DFT results

Q: What does hybrid DFT (HSE06) give for TaPt2 (space group #71) (remark: without LO-TO splitting)?
A: The highest Γ-point phonon frequency is 175 cm⁻¹.

Task: estimate the DFT (r2SCAN) result for In3AlP2Sb2 (space group Pmm2) (on the lattice of In3AlAs2Sb2) (remark: without LO-TO splitting).
Answer: highest Γ-point phonon frequency 341 cm⁻¹